At the optB88-vdW//rev-vdW-DF2 level, the reaction Co(CH2CHCH2)(CO)3(g) + 2 SiH2Cl2(g) → CoSi2(s) + 3/2 C2H2(g) + 3 CO(g) + H2(g) + 4 HCl(g) (remark: this method missed its lab check, putting depositions too far uphill) shows an electronic reaction energy of 7.63 eV, a reaction free energy with each gas at 1 bar (200 °C) of 2.94 eV, a reaction free energy with each gas at 1 bar (300 °C) of 2.09 eV and a reaction free energy with each gas at 1 bar (400 °C) of 1.22 eV.
According to r2SCAN meta-GGA, a single interstitial Rh atom in a-GeSe2 (in the 0 charge state, mean over the most stable site of each cell) (remark: this method missed its lab check; a learned potential made the glass; the guest binds to a flaw of the glass in some cells; an electronic state is unsure) has a distance from Rh to its nearest atom of 2.40 Å.